r2SCAN with half a core hole predicts that an O atom (neighbours Ga at 1.82 Å (which has 4 O), Ga at 1.84 Å (4 O), Zn at 2.05 Å (6 O); 2.88 Å from the defect) at an O vacancy (charge 0; the missing O was bonded to 2 Ga and 1 Zn; nearest metals Ga at 1.1 Å, Zn at 2.1 Å, Ga at 2.8 Å, Ga at 3.0 Å and Ga at 3.2 Å) in a-InGaZnO4 (remark: such values missed their lab check; a learned potential made the glass) has a shift of the onset of the O K-edge absorption (relative to the same atom without the defect) of -0.71 eV and a shift of the centroid of the O K-edge absorption (relative to the same atom without the defect) of -0.53 eV.
r2SCAN with half a core hole gives an O atom (neighbours Ga at 1.83 Å (which has 4 O), Zn at 2.02 Å (4 O), In at 2.22 Å (5 O), In at 2.41 Å (6 O); 3.08 Å from the defect) at an O vacancy (charge +2; the missing O was bonded to 2 In, 1 Ga and 1 Zn; nearest metals Zn at 2.1 Å, In at 2.5 Å, In at 2.5 Å, Ga at 2.7 Å and In at 3.5 Å) in amorphous multicomponent oxide with In, Ga and Zn cations in a mole ratio of 3:1:1 (remark: such values missed their lab check; a learned potential made the glass; includes a lasting rearrangement of the glass) a shift of the onset of the O K-edge absorption (relative to the same atom without the defect) of 0.35 eV and a shift of the centroid of the O K-edge absorption (relative to the same atom without the defect) of -0.21 eV.
r2SCAN with a full core hole predicts that an O atom (of a hydroxyl; neighbours In at 2.07 Å (which has 5 O), In at 2.16 Å (6 O); H at 0.999 Å; 1.0 Å from the defect) at interstitial H (charge +1; as a hydroxyl; nearest metals In at 2.7 Å, In at 2.8 Å, In at 2.9 Å, In at 3.0 Å and In at 3.1 Å) in amorphous multicomponent oxide with In, Ga and Zn cations in a mole ratio of 4:1:1 (remark: such values missed their lab check; a learned potential made the glass; includes a lasting rearrangement of the glass) has a shift of the onset of the O K-edge absorption (relative to the same atom without the defect) of 2.31 eV and a shift of the centroid of the O K-edge absorption (relative to the same atom without the defect) of 1.27 eV.